an ordered GaP0.5Sb0.5(110) slab in Pmn2_1, #31 (10.7 Å thick film) was studied in RPBE, where its computed band gap equals 0.96 eV. an ordered InP0.5Sb0.5(11-20) slab in R-3m, #166 (6.0 Å thick film) was studied in PBE+D4, where its computed band gap equals 0.00 eV. ordered Sc0.8In0.2N in Immm, #71 was studied in r²SCAN, where its computed band gap equals 1.00 eV. Experimentally, bulk Ta (Im-3m) has a band gap of 0 eV (a metal, no gap). Within revPBE+SOC, a Ta(001) slab in Im-3m, #229 (5.0 Å thick film) is found to have a computed band gap of 0.00 eV. Within HSE06, an ultrathin sheet of PtSe2 (remark: doubtful: the k-points may have missed a band edge, or a crossing of bands) is found to have a computed band gap of 2.02 eV. Within PBE+D3, the (010) surface of SnSiGe2 in Fmm2 (9.9 Å film, hydrogen-capped) is found to have a computed band gap of 0.60 eV. The (11-20) face of pilsenite (Bi4Te3) in R-3m, #166 (8.9 Å thick film) was studied in PBE+D3 (remark: doubtful: the gap is so narrow that the bands may be crossed or inverted), where its computed band gap equals 0.12 eV. CsRbSnI6 in F-43m, #216 was studied in TPSS (remark: doubtful: so small a gap may close between the k-points), where its computed band gap equals 0.02 eV. In experiments on bulk GaN (cubic, F-43m), the band gap is 3.23 eV (300 K). Within PBEsol+D3(BJ), a cubic GaN(110) slab (9.5 Å thick film) is found to have a computed band gap of 1.68 eV. Lu3AlO6 in Cm, #8 was studied in PBEsol, where its computed band gap equals 3.28 eV. Within HSEsol, AlScO3 in P3m1, #156 is found to have a computed band gap of 5.18 eV. Within BLYP, ScInO3 in R3c, #161 is found to have a computed band gap of 2.99 eV. a PdTeSe(11-20) slab in P3m1, #156 (3.9 Å thick film) was studied in r²SCAN, where its computed band gap equals 0.69 eV. a NaN3(100) slab in C2/m, #12 (11.8 Å thick film) was studied in HSE06@PBE, where its computed band gap equals 5.42 eV. Within PBE0, InGaAl2P4 in Pm, #6 is found to have a computed band gap of 2.99 eV. Within rev-vdW-DF2, an ultrathin sheet of HfSnS3Se in Cm, #8 (2 monolayers) (remark: doubtful: the gap is so narrow that the bands may be crossed or inverted) is found to have a computed band gap of 0.02 eV. Within PBE, a film with its surfaces parallel to the (0001) planes of Cu2Al3 (around 10 angstroms thick, outermost aluminum swapped out for iridium) is found to have a computed band gap of 0.00 eV. a ZrVNi4(100) slab in C2/m, #12 (3.9 Å thick film) was studied in LDA, where its computed band gap equals 0.00 eV. Within HSE06, a sheet of Sn3PbS2Se2 is found to have a computed band gap of 1.69 eV. In experiments on SnS (Pnma), the band gap is 1.1 eV. Within PBE0@PBE, SnS in Pnma, #62 is found to have a computed band gap of 1.63 eV. Within PBEsol, Y3ThN4 in Pm-3m, #221 is found to have a computed band gap of 0.00 eV. An ultrathin sheet of Al3GaP2Br2 was studied in PBEsol, where its computed band gap equals 0.00 eV. A film with its surfaces parallel to the (11-20) planes of K2PtC2 (roughly 10 angstroms thick, using the ordered phase's crystallographic axes, outermost potassium atoms replaced by cesium) was studied in HSE06@PBE, where its computed band gap equals 1.71 eV. As measured, AlN (P63mc) has a band gap of 6.2 eV (2H, direct). AlN was studied in GW (G0W0 from PBE), where its computed band gap equals 5.94 eV.